First-principles data

mTASK run on H5NCl2 [#44], at 8 gigapascals (remark: doubtful: the run may have ended in a false, metastable or unconverged electronic or spin state) finished: theoretical band gap = 8.37 eV